Computed values

wurtzite GaN with Er on 4.17% of the cation sites, stress-free, one quasi-random Ga46Er2N48 cell
functional: r2SCAN
remark: the same calculation in HSE06 missed its lab check; 4f levels left out
theoretical E_gap (counting any defect levels): 2.4 eV

coincidence interface of Cu(111) with Ta-terminated WC-type TaN(0001), 4:3 surface unit cells, twist angle 30°, in-plane strain in TaN of -0.6% and -0.6%
functional: r2SCAN
remark: not checked against measurements; an idealized interface
Wcl inside Cu (interfacial Cu layer stays attached): 3.10 J m⁻²

the reaction Al(N(CH3)3)* → Al* + N(CH3)3* on Al-terminated γ-TiAl(110)
functional: optB88-vdW//rev-vdW-DF2
remark: the same calculation in rev-vdW-DF2 missed its lab check
activation energy from the adsorbed reactant: 0.83 eV

gas-phase ion-pair dissociation e⁻ + RhI2 → RhI⁺ + I⁻ + e⁻
functional: PBE0-D3(BJ)//ωB97X-D3(BJ)
remark: not checked against measurements; a ground state's spin is unsure
thermochemical reaction threshold ΔE(0 K): 7.37 eV

gas-phase dissociative electron attachment e⁻ + Ga(CH2SiMe3)Cl2 → GaCl2⁻ + CH2SiMe3
functional: B2GP-PLYP-D3(BJ)//ωB97X-D3(BJ)
remark: not checked against measurements
thermochemical reaction threshold ΔE(0 K): 0.29 eV

reaction SiOCl(OH)(g) → SiOCl(g) + OH(g)
functional: ωB97M-V//ωB97X-D3(BJ)
remark: not checked against measurements
energy required to break the bond at T = 0 K: 5.25 eV

gas-phase dissociative electron attachment e⁻ + GaBr3(SMe2) → GaBr3⁻ + Me2S
functional: r2SCAN-D4//ωB97X-D3(BJ)
remark: not checked against measurements
thermochemical reaction threshold ΔE(0 K): -0.98 eV

HfO2/SiO2 on Si(001), added Cl atom (bonded to 1 Si at 2.08 Å; 0.4 Å into the amorphous SiO2 from the Si/SiO2 interface at the channel's upper face) at a Si dangling bond (backed by two Si and one O) with added Cl (charge 0; 0.2 Å into the Si from the Si/SiO2 interface at the channel's upper face) in a stack
functional: PBEsol ΔSCF on HSE06 geometries
remark: atoms' shifts narrowly missed their lab check; one small model of the interface
XPS binding energy of Cl 2p3/2 from the silicon valence-band edge, calibrated to a single measured peak: 198.87 eV

amorphous HfO2 surface bearing 6.7 OH groups per nm², HfI4 adsorbed on a full inhibitor layer of (dimethylamino)trimethylsilane (bound by SiMe3(NMe2) + H* → SiC3H9* + C2H7N; 2.5 per nm²), A = 1.19 nm², P = 10 Pa
functional: transition-state theory on ωB97M-V//r2SCAN+rVV10
remark: not checked against measurements; one patch of a glass that a learned potential made; with estimated vibrations
log10(θ) at adsorption-desorption equilibrium for the intact molecule, 250 °C, reactions ignored: -0.8

gaseous WO2Cl, name: chlorodioxotungsten
functional: binary-encounter-Bethe (BEB) theory on Hartree-Fock orbitals with an ωB97M-V threshold
remark: not checked against measurements; Hartree-Fock's electronic state may differ from DFT's
total electron-impact ionization cross section at 12 eV: 0.110 Å²
total electron-impact ionization cross section at 15 eV: 0.563 Å²
total electron-impact ionization cross section at 20 eV: 2.48 Å²
total electron-impact ionization cross section at 30 eV: 5.42 Å²
total electron-impact ionization cross section at 50 eV: 8.09 Å²
total electron-impact ionization cross section at 70 eV: 8.91 Å²

OH-terminated a-MoO3 (4.1 OH/nm²) as a model for molybdenum native oxide, tetrakis(ethylmethylamido)hafnium adsorbed, A = 1.46 nm², P = 10 Pa
functional: transition-state theory on HSE06-D3(BJ)//r2SCAN+rVV10
remark: not checked against measurements; an electron probably moves on adsorption; one patch of a glass that a learned potential made
log10(θ) at adsorption-desorption equilibrium for the intact molecule, 250 °C, reactions ignored: 0.0

antipolar orthorhombic ZrO2 (space group Pbca) in which gallium and scandium substitute for 6.25% and 6.25% of the cations, respectively, and 3.12% of the oxygen sites are left empty to compensate, zero external stress, random alloy modelled by one Zr28Ga2Sc2O62 SQS
functional: r2SCAN+rVV10
mean Bader charge on Ga atoms: 2.01 e
mean Bader charge on Zr atoms: 2.68 e
mean Bader charge on Sc atoms: 2.12 e
mean Bader charge on O atoms: -1.34 e

rhombohedral-stacked MoSe2 bilayer in the AbA BcB configuration, anions in capital letters, lowest plane first, gate-doped equally from both sides, carrier distribution at 300 K, atoms not allowed to move, steps give the vacuum over the slab relative to that under it, both extrapolated to the plane equidistant from the topmost and bottommost atoms
functional: rev-vdW-DF2 with spin-orbit coupling
remark: the same calculation in r2SCAN+rVV10 missed its lab check
electrostatic potential step at p = 3×10¹³ cm⁻²: -35.1 mV
electrostatic potential step at p = 1×10¹³ cm⁻²: -48.3 mV
electrostatic potential step at p = 0.3×10¹³ cm⁻²: -52.8 mV
potential jump at n = p = 0: -54.7 mV
electrostatic potential step at ne = 0.3×10¹³ cm⁻²: -50.9 mV
electrostatic potential step at ne = 1×10¹³ cm⁻²: -43.1 mV

In-Ga-Zn oxide (amorphous, 1:1:2 metal atomic ratio), In atom (neighbours O at 2.08, 2.10, 2.12 and 2.12 Å; H at 1.82 Å; nearest metal In at 3.08 Å; 1.82 Å from the defect) at interstitial H (charge -1; as H on metal; nearest metals In at 1.8 Å, In at 1.9 Å, Zn at 2.2 Å, Zn at 2.9 Å and Zn at 3.2 Å)
functional: HSE06 ΔSCF on r2SCAN geometries
remark: not checked against measurements; a learned potential made the glass; usually not the lowest form at this charge; includes a lasting rearrangement of the glass; without the cell's charged background, about 0.2 eV higher per unit of positive charge
In 3d XPS binding energy shift vs. the mean over In atoms in the defect-free film: -0.45 eV

a-InZnO (In:Zn = 2:1), O atom (neighbours In at 2.05 Å (which has 4 O), In at 2.16 Å (6 O), In at 2.38 Å (6 O), In at 2.41 Å (6 O); 1.82 Å from the defect) at an O vacancy (charge +2; the missing O was bonded to 3 In; nearest metals In at 2.2 Å, In at 2.4 Å, In at 2.6 Å, In at 3.2 Å and Zn at 3.3 Å)
functional: HSE06 on r2SCAN geometries
remark: such values missed their lab check; a learned potential made the glass; the sign means little, as η is near 1
¹⁷O QCC (C_Q): 2.59 MHz
η (EFG): 0.94

gas-phase ligand exchange WH2Cp2 + AlCl3 → WH2CpCl + AlCpCl2
functional: PW6B95-D3(BJ)//ωB97X-D3(BJ)
remark: not checked against measurements; DFT didn't confirm the whole path
singlet TS enthalpy at 298 K with respect to the isolated reactants (step 1 of 2): 40.0 kJ/mol

[Cu(SO4)2(H2O)4]²⁻ in aqueous solution, octahedral, doublet, ligand bound by 2 sulfuryl O; ligand, in any protonation state: sulfate
functional: B3LYP-D4/C-PCM with 12 explicit outer waters
mean bond length from Cu to the ligand's sulfuryl O: 1.997 Å
Cu–water bond distance (avg.): 2.240 angstrom
number of solute–H···OH₂ hydrogen bonds to the outer waters: 4
number of hydrogen bonds accepted from outer-sphere water molecules: 10

sphalerite-type GaN with Sr and Ti occupying 12.5% and 12.5% of the cation sublattice, respectively, zero external stress, random alloy modelled by one Ga36Sr6Ti6N48 SQS
functional: r2SCAN+rVV10
ECN(N): 3.6
mean N bond length: 1.960 angstrom

adsorbed hydrogen atom on a ruthenium (0001) surface already carrying 1.3 cyclopentadienyl ligands per square nanometer, cell cross-section 1.59 nm^2
functional: rev-vdW-DF2
q_ads (Bader): -0.27 e
adsorbate-induced work function change: -0.01 eV
highest harmonic vibrational frequency of the adsorbate: 1095 cm⁻¹

HBr/H/Si0.5Ge0.5(100)-(2×1) with 1 ML H, i.e. one H per surface dimer atom, associative (non-dissociative) adsorption at 0.82 nm⁻²
functional: r2SCAN+rVV10
remark: one random arrangement of the alloy
distortion energy of the surface on adsorption: 0.01 eV
adsorbate deformation energy: 0.00 eV
interaction energy of the deformed adsorbate and surface: -0.21 eV
ΔEc,nl on adsorption (nonlocal dispersion term): -0.13 eV
change in zero-point energy upon adsorption: 0.02 eV
highest harmonic wavenumber of the adsorbate: 2433 cm⁻¹

amorphous Ta2O5 surface bearing 4.7 OH groups per nm², reaction [C4H9O3P]H* + Hf(NMe2)4 → [C4H9O3P]Hf(NMe2)3* + HNMe2 (Hf(NMe2)4 = tetrakis(dimethylamido)hafnium) at a full inhibitor layer of butylphosphonic acid (bound by BuPO3H2 + OH* → PC4H10O3* + H2O; 4.7 per nm²), A = 1.27 nm², P = 10 Pa
functional: transition-state theory on ωB97M-V//r2SCAN+rVV10
remark: not checked against measurements; an unconfirmed saddle; one patch of a glass that a learned potential made; the slab has a lower form; with estimated vibrations
Ea(from adsorbed state, 250 °C) in the Arrhenius rate law: 0.94 eV
log10 of the rate constant from the adsorbed state in s⁻¹ at 250 °C: 1.8
log10(k_rev/s⁻¹) at 250 °C: 10.7
base-10 logarithm of the reactive sticking coefficient, 250 °C: -10.4

α-cristobalite SiO2(101) with 4.9 F per nm², etch step (*O)3SiF + HF(g) + H2O(g) → (*O)2SiF2 + *OH + H2O(g) (HF breaking the Si-O back bond, with H2O as the proton's relay), 1.63 nm² cell
functional: HSE06-D3(BJ)//r2SCAN+rVV10 with a ωB97M-V cluster correction
remark: r2SCAN+rVV10 missed its lab check on barriers; a lower path may exist
ΔE‡ relative to the adsorbed reactants: 0.99 eV
relative TS energy (separated reactants = 0): 0.21 eV
Ea,rev (from adsorbed products): 0.63 eV

niobium–barium neutral-atom pair in isolation, lowest-energy electronic solution found, vs. two non-interacting atoms
functional: scalar-relativistic MP2
remark: not checked against measurements
E_int at R = 0.9 Å: 414.0 eV
E_int at R = 1 Å: 273.4 eV
E_int at R = 1.1 Å: 182.2 eV
E_int at R = 1.2 Å: 122.0 eV
E_int at R = 1.3 Å: 81.97 eV
E_int at R = 1.4 Å: 54.05 eV

AlN(0001), with NH2 on three in four of the top Al atoms and NH3 on the rest, reaction N-H* + SiMe3(NMe2) → N-SiMe3* + HNMe2 (SiMe3(NMe2) = (dimethylamino)trimethylsilane), 1.00 nm² cell, gas at 10 Pa
functional: transition-state theory on ωB97M-V//r2SCAN+rVV10
remark: r2SCAN+rVV10 missed its lab check on sticking probabilities; a lower path may exist; the polar slab has an unscreened field
Ea(from adsorbed state, 250 °C) in the Arrhenius rate law: 2.73 eV
log10 of the rate constant from the adsorbed state in s⁻¹ at 250 °C: -16.3
log10(k_rev/s⁻¹) at 250 °C: -8.6
base-10 logarithm of the reactive sticking coefficient, 250 °C: -28.2